First-principles data

Q: What does rev-vdW-DF2 give for CH3OH adsorbed on a (111) iridium surface already carrying 1.9 ethylcyclopentadienyl ligands per square nanometer (1.61 nm² cell) (remark: this method missed its lab check on clean surfaces; the clean surface's cell may differ in width; it binds differently on the clean surface)?
A: The adsorption energy relative to that on the clean surface (positive = destabilized) is 0.13 eV.

Q: What does rev-vdW-DF2 give for PF3 on I-precovered Ru(0001) (2.5 I/nm²) (1.59 nm² cell) (remark: this method missed its lab check on clean surfaces; the layer rearranges into a lower form than its reference; the search may have missed a lower arrangement of the layer; the clean surface's cell may differ in width)?
A: The adsorption energy relative to that on the clean surface (positive = destabilized) is -0.06 eV.

Task: estimate the rev-vdW-DF2 result for CHOH adsorbed on Mo(110) precovered with 1.7 PhEt per nm² (1.75 nm² cell, PhEt: ethylbenzene) (remark: this method missed its lab check on clean surfaces; an adsorbed state may be short-lived; the search may have missed a lower arrangement of the layer; the clean surface's cell may differ in width).
Answer: adsorption energy relative to that on the clean surface (positive = destabilized) 0.11 eV

Q: What does optB88-vdW//rev-vdW-DF2 give for NH2NH adsorbed on Rh(111) precovered with 1.3 acac per nm² (1.57 nm² cell, acac: acetylacetonate) (remark: the same calculation in rev-vdW-DF2 missed its lab check on clean surfaces; the clean surface's cell may differ in width)?
A: The adsorption energy relative to that on the clean surface (positive = destabilized) is -0.08 eV.